First-principles data

DFT (PBEsol) run on Ga₄As₃N in #221 finished: mean atomic volume = 17 A^3/atom